Calculated properties

dissociative attachment process e + GeHFCl → F⁻ + GeHCl in the gas phase / CCSD(T)//ωB97X-D3(BJ) (remark: not checked against measurements) / thermochemical threshold Eth(0 K): 0.46 eV